Simulation summary

r2SCAN meta-GGA run on orthorhombic Al2Ge (Pmma) finished: enthalpy of formation = 0.15 eV atom⁻¹
r2SCAN+rVV10 run on tetragonal AlPO4 (aluminum phosphate) (I4/m) finished: enthalpy of formation = -2.85 eV atom⁻¹ [measured: AlPO4 (berlinite, P3121): formation enthalpy = -1733.4 kJ/mol (298.15 K)]
r2SCAN+U run on monoclinic RhAlO3 (C2/m) finished: enthalpy of formation = -2.12 eV atom⁻¹
r2SCAN+rVV10 run on triclinic ordered InTe0.5Se2.5 (P1) finished: enthalpy of formation = -0.40 eV atom⁻¹
r2SCAN+rVV10 run on tetragonal SnCu3BiS4 (P-42m) finished: enthalpy of formation = -0.17 eV atom⁻¹
r2SCAN meta-GGA run on orthorhombic NiCoAs (Cmcm) finished: enthalpy of formation = -0.01 eV atom⁻¹
r2SCAN meta-GGA run on tetragonal GaPdMn2 (P4/nmm) finished: enthalpy of formation = -0.40 eV atom⁻¹
r2SCAN meta-GGA run on orthorhombic HfGaN (Cccm), NSP calculation finished: enthalpy of formation = -1.22 eV atom⁻¹
r2SCAN+rVV10 run on monoclinic B8O3S6 (C2) finished: enthalpy of formation = -1.08 eV atom⁻¹
r2SCAN meta-GGA run on pyrochlore calcium pyroantimonate finished: enthalpy of formation = -2.33 eV atom⁻¹
r2SCAN+U run on tetragonal NiGeWO6 (P42nm) finished: enthalpy of formation = -1.88 eV atom⁻¹
r2SCAN meta-GGA run on triclinic Ti2SrH6 (P-1) finished: enthalpy of formation = -0.53 eV atom⁻¹
r2SCAN meta-GGA run on hexagonal Sc2Mg2O5 (P63/mmc) finished: enthalpy of formation = -3.33 eV atom⁻¹
r2SCAN meta-GGA run on cubic AlAgMn2 (Fm-3m) finished: enthalpy of formation = -0.04 eV atom⁻¹
r2SCAN+U run on Fe2GaVO6 (R3) finished: enthalpy of formation = -2.00 eV atom⁻¹
r2SCAN+rVV10 run on orthorhombic CBi (Fmmm) finished: enthalpy of formation = 0.24 eV atom⁻¹